When the etch step (*Si)GeCl3 + Cl(g) → *Si• + GeCl4(g) (Cl• breaking the last Ge-Si back bond, from the Ge side; once the site has reacted with 2 Cl2) on Si0.5Ge0.5(100)-(2×1), with one Cl on each dimer atom (at a site where one Ge atom starts bonded to Cl at 2.17, Cl at 2.18, Cl at 2.19, Si at 2.53 Å, 1.22 nm² cell) is calculated with HSE06-D3(BJ)//r2SCAN+rVV10 (remark: this method missed its lab check on barriers; a lower path may exist; includes the strain of a crowded layer; one random arrangement of the alloy; semilocal DFT tends to lower or remove radicals' barriers; without the halogen atom's spin-orbit coupling), the transition-state energy relative to the separated reactants is 0.28 eV. We ran DFT (PBEsol) on a single Al adatom on monolayer WSe2 under 3% of biaxial tension (remark: the same calculation in r2SCAN+rVV10 missed its lab check on barriers) and found that its adatom migration barrier for hopping in the most favorable direction is 0.324 eV. When S_P-doped InAlP2 (P-4m2) at 3.12% site fraction, 6.8×10²⁰ S/cm³ (periodically doped ordered alloy, neutral impurities, r2SCAN cell parameters from before doping, excluding SOC) is calculated with HSE06 on r2SCAN geometries (remark: not checked against measurements), the doping-induced energy shift of the bottom level of the split CB edge manifold is -0.161 eV, the CB-edge spectral weight in the lowest split level is 42 %, the shift with doping of the next-to-lowest level of the split conduction band minimum (CBM) is 0.003 eV and the spectral weight carried by the second-lowest level arising from the conduction-band-edge splitting is 50 %. When an interstitial Ti impurity in hydrogenated silicon carbonitride dielectric (amorphous SiCN:H, [H] = 39 at.%) (charge state +3, E_F at midgap, averaged over the lowest-energy site of each cell) is calculated with DD-PBE0 on r2SCAN geometries (remark: not checked against measurements; the glass is a bond-switching model; the glass settled further in some cells), the formation energy with μ_Ti set to the energy of an isolated Ti atom is -0.33 eV. When vacancy-mediated cadmium diffusion in tetragonal Nb4N3 (I4/mmm) (substituting for Nb, as a complex with a vacant Nb site) is calculated with PBEsol on r2SCAN geometries (remark: not checked against measurements), the binding energy of the solute–vacancy pair (positive values mean binding) is 0.27 eV. When the band of the symmetric Hf-O stretch of O bonded to C and Hf (mixed with the O-C stretch of CH3 bonded to O; one mode per cell) at the reacting site before the step O-Hf(OMe)3* + H2O → O-Hf(OH)(OMe)2* + MeOH (earlier: Hf(OMe)4 monomer binds at O-H and loses OMe as MeOH) on hydroxylated α-cristobalite SiO2(101) (single silanols, 4.9 OH/nm²) (1.6 nm² surface cell) is calculated with r2SCAN+rVV10 (remark: not checked against measurements; less sure, as it couples to atoms that were held), the IR intensity per cell with the field normal to the surface is 20 km/mol. When C trapped at a vacancy of Mo in Mo3Si (Pm-3n) (C next to 1 Si and 5 Mo, including the vacancy's formation, C taken from diamond, removed Mo referred to the pure element) is calculated with r2SCAN+rVV10 on rescaled r2SCAN geometries (remark: not checked against measurements), the solution energy without ZPE correction is 3.62 eV. We ran rev-vdW-DF2 on Al(CH3)Cp adsorbed on Al-terminated NiAl(100) (remark: an adsorbate's ring lies on the surface, and has nearly left its metal) and found that its q_ads (Bader) is -2.27 e, its Δφ on adsorption at 1.0 nm² per adsorbate is 0.24 eV and its maximum harmonic vibrational wavenumber of the adsorbate is 3006 cm^-1. We ran r2SCAN+rVV10 on one S atom on free-standing graphene with a 21.8° tilt boundary of pentagons and heptagons (at the transition state for passing through) (remark: bonds of the sheet break open) and found that its net spin magnetisation is 0.00 Bohr magnetons. We ran PBEsol on rescaled r2SCAN geometries on a freestanding 1.13-nm-thick (11-20)-oriented thin film of hexagonal molybdenum phosphide (P-6m2) (thickness: 7 atomic layers, adsorbate: O (ordered, top side only), coverage: 5.6 atoms/nm²) (remark: functionals differ widely on its moments) and found that its DOS at E_F per conductor atom is 0.531 states/(eV atom). We ran r2SCAN meta-GGA on the lanthanum-tungsten pair (La_Zr–W_Hf) in ordered Hf0.5Zr0.5O2 (Pc) (ordered phase of the alloy, minimum-energy defect configuration at each q) (remark: not checked against measurements) and found that its defect relaxation volume in charge state +1 at E_F = E_VBM is 9.9 Å3, its relaxation volume in charge state +1 with the Fermi level at the conduction band minimum is 12.0 Å3, its strain derivative of the defect formation energy, dE_f/dε, for biaxial tension in the (001) plane, q = +1, E_F at the VBM is -195 meV/% and its first derivative of the defect formation energy with respect to tensile strain, [100] uniaxial stress, q = +1, Fermi level pinned at the top of the valence band is -87 meV/%. We ran RPBE on r2SCAN geometries on sodium at the nickel position (Na_Ni) in orthorhombic dinickel silicide (Pnma) (most favorable crystallographically distinct site, rich conditions limited only by the pure elements or spontaneous vacancies, no other intermetallics or compounds included) (remark: not checked against measurements) and found that its heat of solution of bulk sodium at the Ni-rich limit is 2.62 eV and its heat of solution of bulk sodium at the Si-rich limit is 1.85 eV. When a magnesium interstitial defect (Mg_i) in 4H-silicon carbide (4H polytype, charge state +2) is calculated with r2SCAN + T-matrix (remark: not checked against measurements; the defect's scattering is probably a little low; a charged defect's resonance can depend on the cell's size), the lowest phonon resonance frequency (sharp or broad resonance) in the scattering phase shifts is 8.3 THz. We ran r2SCAN meta-GGA on a Ga atom (with a share of the trapped electrons; neighbours O at 1.88, 1.93, 2.01 and 2.31 Å; nearest metal Ga at 2.45 Å; 2.81 Å from the defect) at an O vacancy holding one H (charge -1; as H on metal; the missing O was bonded to 2 In and 2 Ga; nearest metals Ga at 2.3 Å, In at 2.3 Å, Ga at 2.5 Å, In at 2.7 Å and Ga at 2.8 Å) in a-InGaO (In:Ga = 1:1) (remark: a learned potential made the glass; it may ionize in a larger cell; metals trap two of the electrons, and in HSE06 such forms are almost never as stable as charge +1) and found that its increase in s-electron count within the atomic sphere relative to the same atom without the defect is 0.07. We ran DD-r2SCAN on a hydrogen interstitial defect (H_i) in cubic cuprous oxide (Pn-3m) (spin state with total moment 0 μB for defect charge +1 and 1 μB for defect charge 0, metastable form of the defect at charge 0) (remark: one vibration describes it poorly; from an extrapolated curve; such barriers missed their lab check, and real ones can be far lower) and found that its classical barrier to electron trapping by the defect in charge state +1, from configuration-coordinate curves is 0.07 eV, its ΔE_b for e⁻ capture (Marcus), initial charge state +1 is 0.02 eV and its E_b (Marcus), hole capture, q = 0 is 0.10 eV. When HF-mediated Ta–O bond scission in the Ta2O5 model cluster TaO(OH)2-OTaO(OH)2 in water (3 extra explicit H2O, [etchant] = 1 M, incoming ligand coordinates to the metal first) is calculated with r2SCAN-D4/SMD//B3LYP-D4 (remark: this method missed its lab check; includes the metal's uptake of water; the metal may hold too few waters; forms with a further bridge, which can be much lower, were left out), the reactant-complex free energy at 25 °C, referenced to the free reactants is -74.6 kJ/mol, the free energy of the Ta–F bond-forming transition state TS1 relative to the isolated reactants at 25 °C is -53.1 kJ/mol, the relative Gibbs energy of TS2 (hydrogen transfer, 25 °C, separated reactants as zero) is -64.0 kJ/mol and the TS3 free energy vs. free reactants (H transfer with Ta-O bond rupture, 25 °C) is -66.9 kJ/mol. We ran HISS on a near-interface H_i at the GaAs(110)/HfO2 interface (1.9 Å into the GaAs from interface 2, the lower (110) face of GaAs against HfO2, bonded to 1 As + 1 Ga at charge +1, bonded to 1 Ga at charge -1, Fermi level at the VBM of GaAs, against H2 molecules) (remark: one site in one model; not checked against measurements) and found that its formation energy for a defect charge of 0 is 1.88 eV. When the gas-phase abstraction Cu(P(CH3)3)Cp + O → Cu(P(CH2)(CH3)2)Cp + OH is calculated with transition-state theory with Eckart tunneling on PW6B95-D3(BJ)//ωB97X-D3(BJ) (remark: not checked against measurements; in ωB97M-V at 300 °C it's limited by collisions, so only an upper bound; overstated, as the saddle lies below the reactants; the pair may be trapped as a complex), the log10 k at 100 °C (high-pressure limit, k in cm³ molecule⁻¹ s⁻¹) is -9.2, the log10 k at 200 °C (high-pressure limit, k in cm³ molecule⁻¹ s⁻¹) is -9.2, the log10 k at 300 °C (high-pressure limit, k in cm³ molecule⁻¹ s⁻¹) is -9.1 and the log10 k at 400 °C (high-pressure limit, k in cm³ molecule⁻¹ s⁻¹) is -9.1. When an O atom (bonded to 2 In and 2 Zn; 3.19 Å from the defect) at an O vacancy (charge +2; the missing O was bonded to 2 In and 2 Zn; nearest metals Zn at 2.3 Å, Zn at 2.4 Å, In at 2.4 Å, In at 2.7 Å and Zn at 2.9 Å) in a-InZnO (In:Zn = 1:5) is calculated with HSE06 on r2SCAN geometries (remark: such values missed their lab check; a learned potential made the glass; the sign means little, as η is near 1), the ¹⁷O quadrupole coupling constant (C_Q) is 2.19 MHz. When an ordered monolayer of the carboxylic acid C7HF5O2 (R-COOH → RCOO* + ½ H2, R = pentafluorophenyl) on clean Ru(0001) is calculated with optB88-vdW on rev-vdW-DF2 geometries (remark: this kind of calculation missed its lab check), the grafting density giving the lowest per-molecule energy (of 2.65, 3.17 and 3.97) is 3.97 molecules/nm². When the ligand transfer F* + AlF(CH3)2 → CH3* + AlF2(CH3), which hands CH3 to a top Zn atom (originally bonded to 4 F and 1 O) on (10-10) surface of fluorinated wurtzite-type ZnO, 11.9 F atoms/nm² (1.34 nm² supercell) is calculated with HSE06-D3(BJ)//r2SCAN+rVV10 (remark: r2SCAN+rVV10 missed its lab check on barriers; a higher saddle may lie on the way; the surface is metastable, as it has a lower form), the activation energy E_a, referenced to the adsorbed state is 0.64 eV, the transition-state energy relative to the separated reactants is -1.05 eV and the reverse barrier height referenced to the adsorbed products is 1.00 eV. When a Ga atom (bonded to 4 O; 3.81 Å from the defect) at an O vacancy holding one H (charge -1; as H on metal; the missing O was bonded to 1 In, 1 Ga and 2 Zn; nearest metals In at 1.7 Å, Zn at 2.1 Å, Zn at 2.2 Å, Ga at 2.6 Å and Ga at 3.5 Å) in a-InGaZnO (In:Ga:Zn = 1:1:2) is calculated with r2SCAN meta-GGA (remark: such values missed their lab check; a learned potential made the glass; metals trap two of the electrons, and in HSE06 such forms are almost never as stable as charge +1), the ⁷¹Ga NMR quadrupolar coupling parameter C_Q is 8.7 MHz and the asymmetry parameter η of the electric field gradient tensor is 0.67. We ran TASK on the H-decorated V_O near the interface between amorphous HfO2 and monolayer WS2 (1.1 Å into the a-HfO2 from interface 1) (remark: one site in one model; shallow levels aren't counted; the passivant doesn't stay bonded at the defect; includes a wider rearrangement of the stack) and found that its thermodynamically stable charge state over the entire 1L-WS2 band gap is 3 e. We ran r2SCAN+rVV10 on the reaction GaEt3 → GaEt2* + Et* (dissociative adsorption) on unpassivated Si(100) with a p(2×2) buckled-dimer reconstruction (cell area 1.18 nm²) and found that its change in the supercell dipole normal to the surface (positive outward), products adsorbed vs. before the step is 0.46 e Å. We ran ωB97X-D3(BJ) on the gas-phase protolysis Nb(OH)Cl4 + H2O → Nb(OH)2Cl3 + HCl and found that its r(Nb–Cl) of the reacting bond in the first reactant is 2.27 angstrom, its Mayer bond order (MBO) of the reactive Nb–Cl bond in the first reactant is 1.13, its Hirshfeld charge of Nb in the first reactant is 0.81 e, its second reactant's reacting H–O bond length is 0.96 angstrom and its Mayer's bond order for the reacting hydrogen-oxygen bond in the second-listed reactant is 1.00. When the gas-phase dissociation VH(OEt)3⁺ (rearranged) → V(OEt)3 + H⁺ is calculated with ωB97M-V//ωB97X-D3(BJ) (remark: not checked against measurements), the energy of dissociation at 0 K is 9.50 eV. We ran r2SCAN+rVV10 on perovskite (KTaO3)_8 containing 1 substitutional Nb at Ta positions (SG R3m, σ_ij = 0) (remark: not checked against measurements) and found that its maximum deviation of oxygen from its ideal crystallographic position is 0.01 angstrom. When an O atom (bonded to 2 Ga and 1 Zn; 3.25 Å from the defect) at an O vacancy holding two H (charge 0; as two H on metals; the missing O was bonded to 2 Ga and 1 Zn; nearest metals Ga at 1.8 Å, Ga at 2.1 Å, Zn at 2.1 Å, Ga at 3.5 Å and Zn at 3.7 Å) in amorphous Ga-Zn oxide (Ga:Zn = 1:1) is calculated with r2SCAN meta-GGA (remark: not checked against measurements; a learned potential made the glass; with the core hole its sign may differ), the initial-state chemical shift of the O 1s binding energy from its mean in the defect-free film is -0.40 eV and the initial-state ΔBE(O 1s) vs. the same atom without the defect is -0.06 eV. We ran r2SCAN+rVV10 on HBr on InP(100)-(2×2) whose top layer is P dimers, each capped by one H (adsorbed without dissociation, 0.72/nm²) (remark: at best metastable, as a reacted form is lower in r2SCAN+rVV10) and found that its deformation energy of the substrate is 0.05 eV, its ΔE_def of the adsorbate is 0.15 eV, its interaction energy between the distorted adsorbate and distorted surface is -0.68 eV, its nonlocal dispersion contribution to the adsorption energy is -0.16 eV, its change in zero-point energy upon adsorption is 0.01 eV and its maximum harmonic frequency of the adsorbate is 1398 cm^-1. When a Ga atom (bonded to 4 O; 3.44 Å from the defect) at interstitial H (charge -1; as a hydroxyl; nearest metals Ga at 2.4 Å, Ga at 2.6 Å, Zn at 2.7 Å, Ga at 3.0 Å and Ga at 3.2 Å) in a-GaZnO (Ga:Zn = 5:1) is calculated with r2SCAN meta-GGA (remark: such values missed their lab check; a learned potential made the glass; metals trap two of the electrons; includes a lasting rearrangement of the glass), the ⁷¹Ga NMR quadrupolar coupling parameter C_Q is -18.3 MHz and the asymmetry parameter η of the electric field gradient tensor is 0.42. When F diffusion into the Co/Si-terminated CoSi2(110) surface (initial state: most stable surface site, final state: most stable subsurface site down to 2.15 Å, moving atom: the most weakly adsorbed of 4 F per cell (4.9 nm⁻²), others remain adsorbed) is calculated with r2SCAN+rVV10 on rescaled rev-vdW-DF2 geometries (remark: not checked against measurements), the overall activation energy (no ZPE) is 4.33 eV. We ran harmonic transition-state theory on rev-vdW-DF2 on the reaction Cu(CF2C(O)CHC(CF3)O)(hfac)* → Cu(hfac)* + CF2C(O)CHC(CF3)O* on Al/Cu-terminated η2-CuAl(001) (axes b < c < a) (hfac: hexafluoroacetylacetonate) (remark: this method missed its lab check on barriers; the barrier may be too low, as DFT didn't follow the whole path) and found that its log10 k_f(200 °C) in s⁻¹ is 10.8, its log10 k_f(300 °C) in s⁻¹ is 11.1, its log10 k_f(400 °C) in s⁻¹ is 11.4 and its log10 of the reverse rate constant in s⁻¹ at 300 °C, per site at unit coverages is 2.7.